First-principles data

GGA-PBE gives ordered HgS₀.₂Te₀.₈ [#160] a heat of formation of -0.1 eV atom⁻¹.
SCAN predicts that TaNb₂N₃ [#71] (remark: doubtful: it includes the strain energy of another functional's geometry) has a heat of formation of -1.1 eV atom⁻¹.
MACE-MPA-0 (machine-learned potential) gives Pb2ZnS3 [I4/mmm] a heat of formation of -0.5 eV atom⁻¹.
GGA-PBE predicts that Ba₂SrNiP₃ [#64] has a heat of formation of -0.9 eV atom⁻¹.
PET-OMAD-S (machine-learned potential) gives tetragonal AgGaS₂ a heat of formation of -0.5 eV atom⁻¹. Experiment gives it a formation enthalpy of -302.8 kJ/mol, or -0.7846 eV/atom (298 K, EMF).
PBE+D3(BJ) predicts that ordered HgGaS₀.₅Se₁.₅ [#156] has a heat of formation of -0.2 eV atom⁻¹.
GGA-PBE predicts that Sc3Y2AlN6 [P3m1] has a heat of formation of -1.5 eV atom⁻¹.
GGA-PBEsol gives NaSc₂FeO₆ [#148] a heat of formation of -2.4 eV atom⁻¹.
GGA-PBE gives MnFe₂Pt₂Ni₇ [#47] a heat of formation of -0.2 eV atom⁻¹.
GGA-PBEsol gives Nb₄ZrN₅ [#166] a heat of formation of -1.4 eV atom⁻¹.
WC gives ZrNb₂TaSi₈ [#21] (remark: doubtful: it includes the strain energy of another functional's geometry) a heat of formation of -0.6 eV atom⁻¹.
revTPSS predicts that NiGe [#198] (remark: doubtful: it includes the strain energy of another functional's geometry) has a heat of formation of -0.3 eV atom⁻¹.